acetylacetone (enol) adsorbed on Si(100)-(2×1), with one NH2 and one H on each dimer, and every NH2 on the same side of the row, coverage 0.85 per nm², reacted: 1 of its O on 1 Si, 1 of its C on 1 Si, inserted into a surface bond, and in the surface 1 Si-Si bond opened / RPBE-D3//r²SCAN+rVV10 (remark: not checked against measurements; other products may be lower) / reactive adsorption energy relative to the gas-phase molecule (negative = exothermic): -0.67 eV
BCl3 adsorbed on α-cristobalite SiO2(101) with 2.4 × 10¹⁴ OSiMe3 and 2.4 × 10¹⁴ OH per cm², coverage 0.61 per nm², reacted: split into BCH3Cl2 (with CH3 from the surface, unbound) and Cl (on Si), 1 B-Cl bond opened / ωB97M-V//r²SCAN+rVV10 (remark: not checked against measurements; one of several forms of this termination; other products may be lower) / reactive adsorption energy relative to the gas-phase molecule (negative = exothermic): -1.06 eV